Relaxed structures from a DFT study of GaMe3 adsorbed on fluorinated hexagonal La2O3(0001), with 15.0 F per nm²

They can include metastable forms and reference structures, such as a clean host or a free molecule. Learned potentials proposed many of the starting structures, and made any amorphous part.

A slab (C3F18GaH9La36O45), relaxed in r2SCAN+rVV10 with the first 45 atoms held:
112
Lattice="11.7859 0 0 -5.893 10.2069 0 0 0 32" pbc="T T F"
O 1.963 1.134 5
O 5.891 1.134 5
O 9.82 1.134 5
O -0.001 4.536 5
O 3.927 4.536 5
O 7.856 4.536 5
O -1.966 7.938 5
O 1.963 7.938 5
O 5.891 7.938 5
La -0.001 2.267 5.603
La 3.928 2.267 5.603
La 7.856 2.267 5.603
La -1.965 5.67 5.603
La 1.963 5.67 5.603
La 5.892 5.67 5.603
La -3.93 9.072 5.603
La -0.001 9.072 5.603
La 3.928 9.072 5.603
O 3.926 0 7.106
O 7.855 0 7.106
O 11.784 0 7.106
O 1.962 3.402 7.106
O 5.891 3.402 7.106
O 9.82 3.402 7.106
O -0.002 6.805 7.106
O 3.926 6.805 7.106
O 7.855 6.805 7.106
La 1.96 1.131 8.585
La 5.888 1.131 8.585
La 9.817 1.131 8.585
La -0.005 4.533 8.585
La 3.924 4.533 8.585
La 7.853 4.533 8.585
La -1.969 7.936 8.585
La 1.96 7.936 8.585
La 5.888 7.936 8.585
O -0.004 2.265 9.241
O 3.924 2.265 9.241
O 7.853 2.265 9.241
O -1.968 5.668 9.241
O 1.96 5.668 9.241
O 5.889 5.668 9.241
O -3.933 9.07 9.241
O -0.004 9.07 9.241
O 3.924 9.07 9.241
O 2.008 1.101 10.958
O -2.028 7.903 10.976
O 5.874 7.991 10.978
O 9.704 1.034 11.107
O 5.889 1.273 11.126
O 3.952 4.526 11.137
O 7.941 4.482 11.142
O -0.003 4.575 11.115
O 1.987 7.906 11.134
La 0.02 2.181 11.737
La 3.815 2.261 11.676
La 7.88 2.255 11.72
La -1.907 5.744 11.705
La 5.96 5.781 11.713
La 3.943 8.983 11.694
La -3.93 9.085 11.728
La 1.971 5.64 11.774
La -0.096 9.089 11.756
O 1.734 3.046 13.148
O -0.283 7.201 13.223
O 4.476 6.698 13.287
O -4.07 7.179 13.38
O -2.163 10.009 13.372
O -5.594 10.196 13.367
O -1.328 2.867 13.517
F 6.154 4.273 13.616
O 1.126 9.899 13.581
F 4.292 2.542 14.101
F 3.642 9.191 14.15
F -2.094 5.346 14.184
O 1.969 5.729 14.227
F 7.812 2.361 14.251
La 2.142 1.18 14.755
La 0.158 4.298 14.802
La -2.085 7.795 14.771
La 5.842 8.123 14.767
La 1.573 7.93 14.911
La 3.977 4.883 14.955
La 5.896 1.007 15.149
La 9.92 1.216 15.086
La 7.808 4.562 15.428
F -3.914 9.127 15.625
F 0.185 2.113 15.833
F 2.287 3.497 15.85
F 5.953 5.947 15.853
F -0.192 6.391 15.904
F -0.33 9.002 15.916
F 3.678 7.163 15.995
F 7.948 0.349 16.184
F 6.031 3.223 16.188
F 3.867 0.93 16.282
F 9.603 3.348 16.263
F 5.204 9.81 16.251
F -3.22 6.485 16.389
H 4.609 4.504 17.762
H 1.109 7.274 17.799
H 2.832 4.456 17.858
H 1.939 8.859 17.862
Ga 3.683 6.964 18.138
H 6.2 7.538 18.055
C 3.725 4.98 18.202
C 1.919 7.843 18.268
H 5.283 8.948 18.608
C 5.347 7.862 18.66
H 3.808 4.75 19.27
H 1.627 7.948 19.316
H 5.583 7.582 19.691

A slab (C3F18GaH9La36O45), relaxed in r2SCAN+rVV10 with the first 45 atoms held:
112
Lattice="11.7859 0 0 -5.893 10.2069 0 0 0 32" pbc="T T F"
O 1.963 1.134 5
O 5.891 1.134 5
O 9.82 1.134 5
O -0.001 4.536 5
O 3.927 4.536 5
O 7.856 4.536 5
O -1.966 7.938 5
O 1.963 7.938 5
O 5.891 7.938 5
La -0.001 2.267 5.603
La 3.928 2.267 5.603
La 7.856 2.267 5.603
La -1.965 5.67 5.603
La 1.963 5.67 5.603
La 5.892 5.67 5.603
La -3.93 9.072 5.603
La -0.001 9.072 5.603
La 3.928 9.072 5.603
O 3.926 0 7.106
O 7.855 0 7.106
O 11.784 0 7.106
O 1.962 3.402 7.106
O 5.891 3.402 7.106
O 9.82 3.402 7.106
O -0.002 6.805 7.106
O 3.926 6.805 7.106
O 7.855 6.805 7.106
La 1.96 1.131 8.585
La 5.888 1.131 8.585
La 9.817 1.131 8.585
La -0.005 4.533 8.585
La 3.924 4.533 8.585
La 7.853 4.533 8.585
La -1.969 7.936 8.585
La 1.96 7.936 8.585
La 5.888 7.936 8.585
O -0.004 2.265 9.241
O 3.924 2.265 9.241
O 7.853 2.265 9.241
O -1.968 5.668 9.241
O 1.96 5.668 9.241
O 5.889 5.668 9.241
O -3.933 9.07 9.241
O -0.004 9.07 9.241
O 3.924 9.07 9.241
O 2.002 1.107 10.952
O -2.034 7.899 10.979
O 5.876 7.99 10.976
O 9.71 1.036 11.106
O 5.891 1.281 11.114
O 3.969 4.53 11.146
O -0.013 4.575 11.115
O 1.984 7.902 11.134
O 7.932 4.479 11.158
La 0.019 2.183 11.738
La 7.888 2.241 11.733
La 3.815 2.257 11.667
La -1.916 5.738 11.723
La 5.964 5.79 11.733
La 3.94 8.98 11.695
La -3.933 9.094 11.727
La -0.097 9.098 11.736
La 1.972 5.629 11.757
O 1.733 3.035 13.154
O -0.296 7.211 13.217
O 4.476 6.746 13.285
O 0.302 0.006 13.388
O -4.072 7.276 13.39
O -2.116 10.062 13.364
O -1.32 2.883 13.517
O 1.189 9.962 13.502
F 6.22 4.492 13.788
F 4.339 2.626 14.051
F 3.665 9.226 14.147
F -2.156 5.355 14.235
O 1.956 5.721 14.174
F 7.819 2.445 14.287
La 2.167 1.225 14.749
La 0.15 4.318 14.807
La -2.081 7.825 14.758
La 1.607 7.933 14.837
La 5.847 8.162 14.782
La 3.974 4.951 14.982
La 5.907 1.029 15.078
La 9.932 1.234 15.083
La 7.821 4.556 15.644
F -3.901 9.181 15.63
F 0.213 2.12 15.823
F 2.302 3.559 15.878
F -0.143 6.421 15.912
F -0.281 9.023 15.867
F 3.583 7.158 15.956
F 5.934 6.018 16.093
F 7.941 0.384 16.166
F 5.937 3.233 16.156
F 3.906 0.975 16.264
F 9.703 3.368 16.286
F 5.191 9.825 16.281
F -3.228 6.589 16.397
H 4.06 3.931 17.831
H 3.25 5.53 17.891
H 7.297 3.601 18.24
H 6.937 8.111 18.213
C 4.053 4.915 18.307
Ga 5.8 5.827 18.307
H 8.361 5.052 18.368
H 5.184 8.323 18.375
C 7.379 4.631 18.603
C 6.037 7.724 18.696
H 3.772 4.731 19.348
H 7.386 4.529 19.695
H 6.162 7.87 19.772

A slab (C3F18GaH9La36O45), relaxed in r2SCAN+rVV10 with the first 45 atoms held:
112
Lattice="11.7859 0 0 -5.893 10.2069 0 0 0 32" pbc="T T F"
O 1.963 1.134 5
O 5.891 1.134 5
O 9.82 1.134 5
O -0.001 4.536 5
O 3.927 4.536 5
O 7.856 4.536 5
O -1.966 7.938 5
O 1.963 7.938 5
O 5.891 7.938 5
La -0.001 2.267 5.603
La 3.928 2.267 5.603
La 7.856 2.267 5.603
La -1.965 5.67 5.603
La 1.963 5.67 5.603
La 5.892 5.67 5.603
La -3.93 9.072 5.603
La -0.001 9.072 5.603
La 3.928 9.072 5.603
O 3.926 0 7.106
O 7.855 0 7.106
O 11.784 0 7.106
O 1.962 3.402 7.106
O 5.891 3.402 7.106
O 9.82 3.402 7.106
O -0.002 6.805 7.106
O 3.926 6.805 7.106
O 7.855 6.805 7.106
La 1.96 1.131 8.585
La 5.888 1.131 8.585
La 9.817 1.131 8.585
La -0.005 4.533 8.585
La 3.924 4.533 8.585
La 7.853 4.533 8.585
La -1.969 7.936 8.585
La 1.96 7.936 8.585
La 5.888 7.936 8.585
O -0.004 2.265 9.241
O 3.924 2.265 9.241
O 7.853 2.265 9.241
O -1.968 5.668 9.241
O 1.96 5.668 9.241
O 5.889 5.668 9.241
O -3.933 9.07 9.241
O -0.004 9.07 9.241
O 3.924 9.07 9.241
O 2 1.105 10.955
O -2.036 7.9 10.973
O 5.876 7.992 10.976
O 9.71 1.044 11.119
O 5.891 1.285 11.109
O 3.966 4.526 11.144
O -0.015 4.567 11.122
O 1.988 7.906 11.129
O 7.944 4.47 11.151
La 7.877 2.236 11.748
La 3.816 2.257 11.668
La -1.916 5.745 11.723
La 5.974 5.781 11.713
La 3.94 8.985 11.691
La -3.93 9.091 11.726
La -0.097 9.102 11.736
La 0.027 2.182 11.754
La 1.966 5.635 11.75
O 1.762 3.025 13.174
O -0.295 7.221 13.199
O 4.477 6.716 13.267
O 0.306 0.003 13.397
O -4.06 7.224 13.369
O -2.123 10.036 13.352
O 1.204 9.985 13.484
O -1.261 2.841 13.584
F 6.235 4.37 13.696
F 4.349 2.573 14.063
F -2.133 5.325 14.235
O 1.943 5.715 14.157
F 3.685 9.19 14.15
F 7.883 2.421 14.348
La -2.061 7.811 14.748
La 2.189 1.203 14.757
La 0.184 4.299 14.849
La 1.622 7.929 14.844
La 5.866 8.114 14.771
La 3.983 4.932 14.909
La 5.943 1.021 15.097
La 9.987 1.174 15.108
La 7.786 4.581 15.6
F -3.887 9.153 15.608
F 0.249 2.088 15.881
F 2.344 3.573 15.918
F 5.928 5.978 15.941
F -0.145 6.445 15.877
F -0.273 9.018 15.857
F 3.56 7.085 15.963
F 7.97 0.26 16.131
F 5.953 3.232 16.183
F 3.93 0.934 16.261
F 9.756 3.388 16.286
F 5.238 9.747 16.293
F -3.221 6.573 16.39
H 0.527 3.998 18.059
H -0.452 5.489 18.103
H 7.212 3.675 18.245
H 9.071 0.924 18.263
H 10.843 1.01 18.345
H 7.981 5.3 18.336
Ga -1.937 3.4 18.439
C -0.316 4.501 18.546
C 8.054 4.252 18.645
C 9.916 1.457 18.709
H -0.019 4.648 19.587
H 7.871 4.269 19.724
H 9.87 1.255 19.783

A slab (C3F18GaH9La36O45), relaxed in r2SCAN+rVV10 with the first 45 atoms held:
112
Lattice="11.7859 0 0 -5.893 10.2069 0 0 0 32" pbc="T T F"
O 1.963 1.134 5
O 5.891 1.134 5
O 9.82 1.134 5
O -0.001 4.536 5
O 3.927 4.536 5
O 7.856 4.536 5
O -1.966 7.938 5
O 1.963 7.938 5
O 5.891 7.938 5
La -0.001 2.267 5.603
La 3.928 2.267 5.603
La 7.856 2.267 5.603
La -1.965 5.67 5.603
La 1.963 5.67 5.603
La 5.892 5.67 5.603
La -3.93 9.072 5.603
La -0.001 9.072 5.603
La 3.928 9.072 5.603
O 3.926 0 7.106
O 7.855 0 7.106
O 11.784 0 7.106
O 1.962 3.402 7.106
O 5.891 3.402 7.106
O 9.82 3.402 7.106
O -0.002 6.805 7.106
O 3.926 6.805 7.106
O 7.855 6.805 7.106
La 1.96 1.131 8.585
La 5.888 1.131 8.585
La 9.817 1.131 8.585
La -0.005 4.533 8.585
La 3.924 4.533 8.585
La 7.853 4.533 8.585
La -1.969 7.936 8.585
La 1.96 7.936 8.585
La 5.888 7.936 8.585
O -0.004 2.265 9.241
O 3.924 2.265 9.241
O 7.853 2.265 9.241
O -1.968 5.668 9.241
O 1.96 5.668 9.241
O 5.889 5.668 9.241
O -3.933 9.07 9.241
O -0.004 9.07 9.241
O 3.924 9.07 9.241
O 2.007 1.103 10.968
O -2.037 7.908 10.969
O 5.874 7.986 10.964
O 9.7 1.041 11.115
O 5.895 1.261 11.14
O 3.948 4.514 11.146
O 7.944 4.476 11.133
O 0.002 4.562 11.111
O 1.975 7.929 11.143
La 0.02 2.183 11.739
La 3.823 2.257 11.688
La 7.873 2.269 11.724
La -1.899 5.747 11.708
La 5.969 5.776 11.696
La 3.956 8.979 11.683
La -3.939 9.078 11.728
La 1.963 5.66 11.761
La -0.115 9.077 11.789
O 1.751 3.033 13.185
O 4.459 6.695 13.228
O -0.346 7.152 13.19
O -4.09 7.144 13.38
O -2.254 9.937 13.375
O -5.641 10.196 13.386
O -1.325 2.861 13.527
F 6.152 4.211 13.559
O 0.946 9.824 13.738
F 4.313 2.449 14.134
F 3.59 9.195 14.112
F -2.098 5.325 14.187
O 1.928 5.73 14.184
F 7.8 2.286 14.283
La 2.131 1.152 14.746
La 0.163 4.296 14.807
La -2.11 7.79 14.755
La 5.789 8.091 14.773
La 3.953 4.879 14.864
La 1.586 7.91 14.997
La 9.952 1.192 15.086
La 5.915 1 15.332
La 7.793 4.546 15.388
F -3.963 9.092 15.622
F 5.929 5.913 15.823
F 0.204 2.11 15.853
F 2.319 3.572 15.922
F -0.208 6.388 15.904
F 3.647 7.072 15.909
F -0.368 8.961 16.128
F 8.026 0.186 16.161
F 5.986 3.266 16.195
F 3.804 0.845 16.304
F 9.549 3.299 16.272
F 5.173 9.754 16.286
F -3.246 6.455 16.358
H 1.385 6.902 17.824
H 2.407 8.379 17.823
H 6.978 1.128 18.147
H 5.197 1.338 18.256
C 1.546 7.884 18.282
H -2.636 8.743 18.261
Ga -0.094 8.988 18.346
H -1.894 7.151 18.496
C 6.05 0.735 18.573
C -1.834 8.204 18.772
H 1.851 7.675 19.312
H 6.137 0.895 19.653
H -2.028 8.283 19.845
